Calculated properties

According to LDA on r²SCAN+rVV10 geometries, an O-site vacancy at the (010)-plane 180° domain wall in Pca2₁ orthorhombic HfO2 (with the tetragonal pattern kept and the polar layers in register, charge 0, defect at (0.25, 0.25, 0.25) of the non-polar parent's cell, 4-fold O site, one defect per 53 Å² of wall, wall moving with oxygen staying in its cation tetrahedron) (remark: not checked against measurements; may be far too low, as this method favours a form midway through the step) has an activation energy of the single wall step that crosses the defect, taken in the easier direction of 0.178 eV, a domain-wall step barrier through the defect, harder direction of 0.248 eV and an Eb of the pristine domain wall (same wall area) of 0.191 eV.

At the HSE06 level, a Sn-for-Si substitution complexed with a vacant Si site in alpha-quartz silicon dioxide (space group P3_221, trigonal) (net spin 1 μB at charge -1 and 0 μB at charge -2, in a metastable form at charge -2) (remark: the same atoms are lower as another defect; it has rearranged away from the named sites; such values missed their lab check) shows a lattice relaxation energy in charge state -1, starting from the relaxed structure of charge state -2 of 1.57 eV and a lattice relaxation energy in charge state -2, starting from the relaxed structure of charge state -1 of 1.94 eV.

According to harmonic transition-state theory on rev-vdW-DF2, the reaction SiH2I2* → SiH2I* + I* on Ru/Si-terminated CsCl-type RuSi(110) precovered with 12.3 O per nm² (0.97 nm² cell) (remark: this method missed its lab check on clean surfaces' barriers; the layer has a lower arrangement that the search missed; the surface itself rearranges; counts from the reactant's rearranged layer; the search may have missed a lower arrangement of the layer; may include a further rebuilding of the surface) has a log10(reaction probability per collision from the gas) at 300 °C, site blocking by the layer ignored of -11.4.

At the LAK on r²SCAN geometries level, an O atom (bonded to 1 In and 2 Ga; 2.00 Å from the defect) at an O vacancy (charge +2; the missing O was bonded to 3 Ga; nearest metals Ga at 1.7 Å, Ga at 2.3 Å, Ga at 2.3 Å, Ga at 3.4 Å and Ga at 3.6 Å) in amorphous oxide with a metal composition of In:Ga:Zn = 1:4:1 (remark: such values missed their lab check; a learned potential made the glass) shows a ¹⁷O quadrupole coupling constant (C_Q) of 6.05 MHz.

At the r²SCAN+rVV10//rev-vdW-DF2 level, the reaction N2H4* + CH3O* → CH3OH* + NH2NH* on Hf/N-terminated HfN(100) (remark: not checked against measurements) shows a reaction energy at infinite separation of the adsorbed species of 0.69 eV.

At the G0W0@ωB97X-D3(BJ)//ωB97X-D3(BJ) level, gaseous Ta(OMe)5 (name: pentamethoxotantalum) (remark: not checked against measurements) shows a negative of the energy of occupied level 13 relative to vacuum, counted from the highest, degenerate levels grouped of 15.8 eV, a negative of the energy of occupied level 14 relative to vacuum, counted from the highest, degenerate levels grouped of 16.1 eV, a negative of the energy of occupied level 15 relative to vacuum, counted from the highest, degenerate levels grouped of 21.7 eV, a negative of the energy of occupied level 16 relative to vacuum, counted from the highest, degenerate levels grouped of 22.0 eV, a negative of the energy of occupied level 17 relative to vacuum, counted from the highest, degenerate levels grouped of 29.9 eV and a negative of the energy of occupied level 18 relative to vacuum, counted from the highest, degenerate levels grouped of 30.5 eV.

According to r2SCAN, an O atom (neighbours Ga at 1.83 Å (which has 4 O), Ga at 1.92 Å (4 O), Ga at 1.96 Å (5 O), Zn at 2.39 Å (5 O); 3.71 Å from the defect) at an O vacancy (charge +2; the missing O was bonded to 3 Ga; nearest metals Ga at 1.9 Å, Ga at 2.6 Å, Ga at 2.8 Å, Ga at 3.0 Å and Ga at 3.0 Å) in amorphous gallium zinc oxide with an atomic Ga:Zn ratio of 5:1 (remark: not checked against measurements; a learned potential made the glass; includes a lasting rearrangement of the glass; without the cell's charged background, about 0.2 eV higher per unit of positive charge; with the core hole its sign may differ) has an O 1s binding energy shift without final-state effects, relative to the O average in the defect-free film of 0.39 eV and an initial-state O 1s core-level binding energy shift relative to the same atom in the defect-free structure of 0.97 eV.

According to r2SCAN, an Al-for-Ge substitution complexed with a Si-for-Ge substitution in α-quartz germanium oxide (charge -1) (remark: such values missed their lab check) has an O 1s BE shift vs. defect-free bulk in the initial-state approximation (single atom 2.9 Å from the defect centre, higher-valued of 2 environments at this distance) of -0.88 eV, an O 1s binding energy shift relative to defect-free bulk in the initial-state approximation (single atom 3.5 Å from the defect centre) of -0.56 eV, a Ge 2p binding energy shift relative to defect-free bulk in the initial-state approximation (single atom 3.5 Å from the defect centre) of -0.51 eV, a Ge 2p binding energy shift relative to defect-free bulk in the initial-state approximation (single atom 3.6 Å from the defect centre) of -0.97 eV, an initial-state Ge 2p core-level binding-energy shift relative to the perfect crystal (single atom 3.8 Å from the defect center, lower value of the 2 inequivalent sites at that distance) of -0.98 eV and a Ge 2p BE shift vs. defect-free bulk in the initial-state approximation (single atom 3.8 Å from the defect centre, higher-valued of 2 environments at this distance) of -0.48 eV.

At the HSE06 ΔSCF on r²SCAN+rVV10 geometries level, an O atom (bonded to C, and to Ti of the surface) of intact adsorbed MeCHO on hydroxylated anatase TiO2(001) at a terminal OH coverage of 4.7 nm⁻² (coverage 0.78 per nm²) (remark: the real surface's full reconstruction is left out; at best metastable, as a reacted form is lower; less sure, as electrons probably drifted into a level that the hole pulls down) shows an O 1s binding energy (referenced to the vacuum level of the adsorbate-free surface, calibrated to one measured line) of 538.43 eV and an O 1s core-level shift with respect to the substrate line of 2.67 eV.

According to r2SCAN, an O atom (neighbours Zn at 1.94 Å (which has 4 O), Zn at 2.08 Å (4 O), Zn at 2.09 Å (4 O), In at 2.18 Å (5 O); 2.6 Å from the defect) at interstitial H (charge -1; as H on metal; nearest metals Zn at 1.7 Å, Zn at 1.8 Å, Zn at 2.8 Å, Zn at 3.1 Å and In at 3.5 Å) in amorphous indium zinc oxide with an atomic In:Zn ratio of 1:1 (remark: not checked against measurements; a learned potential made the glass; usually not the lowest form at this charge; without the cell's charged background, about 0.2 eV higher per unit of positive charge; with the core hole its sign may differ) has an O 1s binding energy shift without final-state effects, relative to the O average in the defect-free film of -0.50 eV and an initial-state O 1s core-level binding energy shift relative to the same atom in the defect-free structure of -0.58 eV.

At the r²SCAN with a full core hole level, an O atom (of a hydroxyl; neighbours Ga at 1.96 Å (which has 5 O), In at 2.15 Å (6 O); H at 0.995 Å; 1.0 Å from the defect) at interstitial H (charge +1; as a hydroxyl; nearest metals Ga at 2.4 Å, Ga at 2.5 Å, In at 2.5 Å, Ga at 2.8 Å and Ga at 2.9 Å) in amorphous indium gallium oxide with an atomic In:Ga ratio of 1:5 (1 eV broadening, energy scale calibrated to ZnO's measured peak) (remark: not checked against measurements; a learned potential made the glass) shows an O K-edge σ_abs at peak 1 of 4 of 0.96 Mb, an O K-edge XAS peak cross-section (peak 2 of 4) of 1.18 Mb, an O K-edge NEXAFS cross section at the 3rd of 4 maxima of 1.04 Mb and an O K-edge NEXAFS peak height (absolute cross section, 4th of 4 peaks) of 0.56 Mb.

At the PBEsol on HSE06 geometries level, substitutional Zn complexed with a Ni interstitial defect in diamond cubic elemental silicon (space group Fd-3m, cubic) (charge -1, spin 1/2, about Cs symmetry, nucleus: Ni with 5 Si at 2.30 to 2.34 Å and 1 Zn at 2.38 Å, part of the defect and with the most spin) (remark: transition-metal guests' couplings missed their lab check; much of the isotropic part may be the PAW potential's error; the orbital term is left out, and may be large) shows an A_iso(⁶¹Ni) of 21.7 MHz.

According to HISS, interstitial H near the interface of HfSiO4 on Si(001) (7.9 Å into the Si from interface 2, the lower (001) face of Si against HfSiO4, bonded to 2 Si at charge +1, bonded to 1 Si at charge -1, Fermi level at the VBM of Si, against H2 molecules) (remark: one site in one model; not checked against measurements) has a defect formation energy in charge state +1 of 0.69 eV, a defect formation energy in charge state 0 of 1.80 eV and a defect formation energy in charge state -1 of 2.83 eV.

At the r²SCAN+rVV10 level, a Re adatom on Al(111) (remark: functionals disagree on its spin) shows a shortest distance to an Al atom at the transition state of the lowest-barrier hop of 2.32 Å, a hTS of the easiest hop (zero at the clean surface's outermost atom) of 1.45 Å and an adatom local spin magnetic moment, magnitude, by Hirshfeld analysis at the saddle of the minimum-barrier hop of 1.02 Bohr magnetons.

At the ωB97M-V//ωB97X-D3(BJ) level, the gas-phase ion-pair formation e⁻ + PtCp2 → PtCp⁺ + Cp⁻ + e⁻ (remark: not checked against measurements; a ground state's spin is unsure) shows a thermochemical threshold Eth(0 K) of 8.65 eV.

According to ωB97M-V/SMD//B3LYP-D4, the third transition state in the aqueous oxidation of the Si-Ge bond of SiH2(OH)-GeH3 (a cluster model of SiGe) by peracetic acid with HF (3 further explicit waters, etchant at 1 mol/L, its parts already together, multistep oxidation; at this point: Ge-O forms, Si-Ge breaks and O-O breaks) has a Wiberg index of the scissile Si–Ge bond to the leaving group of 0.67, a charge of the central Si in Knizia's intrinsic atomic orbital scheme of 1.08 e and an IAO charge on the leaving Ge of 0.06 e.

According to r2SCAN, In on C's site in HfC (space group Fm-3m) (remark: not checked against measurements) has a heat of solution of indium (references: bulk In, diamond-phase carbon) of 6.83 eV.

At the r2SCAN level, bulk IrAl in the CsCl structure, free of defects (pulled normal to (112) at 0 K with the lateral lattice held and no shear, in its smallest cell, which allows no slip) shows a ½(σxx + σyy) at peak σzz, z along the loading normal, tension positive of 24.3 GPa.

According to ωB97M-V//r²SCAN+rVV10, the reaction Zr* + 2 Zn(CH3)2(g) → [2 Zn in Zr's place]* + Zr(CH3)4(g) at a top Zr atom (originally bonded to 6 O) on pristine monoclinic ZrO2(-111) (1.33 nm² cell) (remark: not checked against measurements) has a reaction energy of the conversion of 5.04 eV.

At the rev-vdW-DF2 level, H2* on Al-terminated RuAl(100) precovered by N(CH3)2* at 3.7 nm⁻² (1.07 nm² cell) (remark: this method missed its lab check on clean surfaces; the layer rearranges into a lower form than its reference) shows an E_ads (negative if bound) of -0.06 eV and an E_ads − E_ads(clean surface), positive if weaker of -0.01 eV.

At the r²SCAN ΔSCF on r²SCAN+rVV10 geometries level, a Cl atom (bonded to Mo) of intact adsorbed MoOCl4 on Co(0001) (clean surface) (coverage 1.19 per nm²) (remark: its lab check passed, but had no case like this; at best metastable, as a reacted form is lower; a charge-transfer final state, so the main line may lie higher) shows a Cl 2p3/2 BE (vs. EF, one-point calibration to experiment) of 197.62 eV.

According to r²SCAN on HSE06 geometries, a vacancy of O next to a vacancy of Si in ZrSiO4 (space group I41/amd) (charge -1, spin 1/2, about C1 symmetry, nucleus: O with 1 Si at 1.62 Å and 2 Zr at 2.27 to 2.28 Å, 2.23 Å from the atom with the most spin) (remark: this charge is never the stable one) has an electric quadrupole interaction constant eQV_zz/h of O-17 of -3.81 MHz and a site spin magnetisation (Voronoi-cell integration) of 0.088 electrons.

At the HSE06 level, a Cu-for-Hf substitution in hafnon (hafnium orthosilicate) (charge +1, spin 2, about C1 symmetry, nucleus: Cu with 5 O at 1.93 to 2.06 Å, part of the defect and with the most spin) (remark: not checked against measurements; a lower, rearranged state exists) shows a nuclear quadrupole coupling constant e²qQ/h of ⁶³Cu of 12.5 MHz and a quadrupolar asymmetry parameter ηQ of 0.65.

According to HISS, an In-vacancy defect near the Al2O3–In0.5Ga0.5As(001) (cation-terminated) interface (6.4 Å into the In0.5Ga0.5As from interface 2, the lower cation-terminated (001) face of In0.5Ga0.5As against Al2O3, at a site bonded to 4 As) (remark: one site in one model; the defect moves or rebonds away from this site; the same calculation in HSE06 missed its lab check) has an effective correlation energy U for defect charge q = +2 of -0.85 eV, an effective correlation energy U for defect charge q = +1 of 0.99 eV, an effective correlation energy U for defect charge q = 0 of -0.55 eV and an effective correlation energy U for defect charge q = -1 of 0.01 eV.

According to harmonic transition-state theory on optB88-vdW//rev-vdW-DF2, the reaction Rh(acac)(cod)* → Rh(cod)* + acac* on Rh(111) precovered with 5.7 CO per nm² (1.57 nm² cell, acac: acetylacetonate, cod: 1,5-cyclooctadiene) (remark: the same calculation in rev-vdW-DF2 missed its lab check on clean surfaces' barriers; DFT didn't follow the whole path; may be too fast, as any rise to the separated fragments isn't counted) has a log10(kf/s⁻¹) at 200 °C of 10.5, a log10(kf/s⁻¹) at 300 °C of 11.3, a log10(kf/s⁻¹) at 400 °C of 11.8 and a log10(reaction probability per collision from the gas) at 300 °C, site blocking by the layer ignored of 0.0.

At the DD-r²SCAN level, a Ca-for-Ga substitution complexed with a vacant O site in monoclinic gallia (in its lowest form at each charge) (remark: the supercell may bias an open shell's anisotropy; not checked against measurements) shows a strain derivative of the defect formation energy, dE_f/dε, for biaxial tension in the (001) plane, q = +2, EF at the VBM of -64 meV/% and a ∂E_form/∂ε for [100] uniaxial loading with free lateral relaxation, tensile strain positive, charge +2, Fermi energy at the VBM of 36 meV/%.

At the r²SCAN+rVV10 level, the removal of one surface atom as H2O(g) on initially bare rutile SnO2(110) surface at HBr coverage of 4.7 nm⁻² (1.29 nm² cell) (remark: not checked against measurements; an upper bound; sensitive to the slab's thickness) shows an E_removal (easiest site found, any ligands from the surface) of 1.49 eV.

At the ωB97M-V/C-PCM//B3LYP-D4 level, the aqueous cleavage of the Si-Si bond of Si(OH)3-SiH(SiH3)2 (a cluster model of silicon) by HF (3 further explicit waters, etchant at 1 mol/L, associative path) (remark: this method missed its lab check; the change with temperature is unreliable) shows a log₁₀(k_TST/s⁻¹) per bond (80 °C, [etchant] = 1 M) of 0.6.

At the LAK ΔSCF on r²SCAN geometries level, an O atom (neighbours Ga at 1.91 Å (which has 4 O), Zn at 1.96 Å (4 O), Zn at 1.98 Å (3 O), Zn at 1.98 Å (3 O); 2.64 Å from the defect) at an O vacancy holding one H (charge +1; as H on metal; the missing O was bonded to 5 Zn; nearest metals Zn at 2.1 Å, Zn at 2.1 Å, Zn at 2.4 Å, Zn at 2.4 Å and Zn at 2.8 Å) in amorphous gallium zinc oxide with an atomic Ga:Zn ratio of 1:5 (remark: not checked against measurements; a learned potential made the glass; without the cell's charged background, about 0.2 eV higher per unit of positive charge) shows an oxygen 1s core-level binding energy minus its mean value in the film without defects of 0.77 eV.

At the harmonic transition-state theory on optB88-vdW//rev-vdW-DF2 level, RuOF4* dissociation to RuOF3* + F* on F/Ru(0001) with an initial coverage of 11.8 F atoms/nm² (1.02 nm² cell) (remark: the same calculation in rev-vdW-DF2 missed its lab check on clean surfaces' barriers; may be too fast, as any rise to the separated fragments isn't counted) shows a log10(kf/s⁻¹) at 200 °C of -2.1, a log10(kf/s⁻¹) at 300 °C of 0.0, a log10(kf/s⁻¹) at 400 °C of 1.4 and a log10(reaction probability per collision from the gas) at 300 °C, site blocking by the layer ignored of -13.1.

According to HSE06, monoclinic (P21/c) HfO2 with Al on 3.12% of the cation sites, Sc on 3.12% of the cation sites and compensating vacancies on 1.56% of the O sites (stress-free, one quasi-random Hf30AlScO63 cell) (remark: not checked against measurements) has a calculated E_gap (counting any defect levels) of 5.47 eV.

At the r2SCAN level, Hf diffusion along the Rh(111)/Al-terminated α-Al2O3(0001) coincidence interface (matched at 3:1 surface cells, rotated by 30°, Al2O3 strained by -2.2% and -2.2%) (remark: this method missed its lab check; an idealized interface; the cell's two interfaces act on each other across the thin layer) shows an energy of substitutional Hf relative to the lowest-energy Hf configuration there of 0.00 eV and an energy of the Hf_Rh–V_Rh pair relative to the most stable Hf state there of 0.68 eV.